Calculated properties

LaZn4Ag2 [I4/mmm, no. 139]
functional: SCAN
electronic density of states near the Fermi level (within about 0.2 eV): 0.276 states/eV per atom